Computed values

DFT-r2SCAN predicts that Te on P's site at the P core of the Lomer edge dislocation in GaP (gallium(III) phosphide) in #216 (Burgers vector 1/2⟨110⟩, line along ⟨110⟩, glide plane (001), core structure: 5/7 ring, one defect per 15.4 Å of line) (remark: the crystal between the cell's cores is strongly sheared) has a nearest-neighbour distance of Te in the bulk, charge state +1 of 2.64 Å and a Löwdin charge of Te in the bulk, charge state +1 of 0.32 e.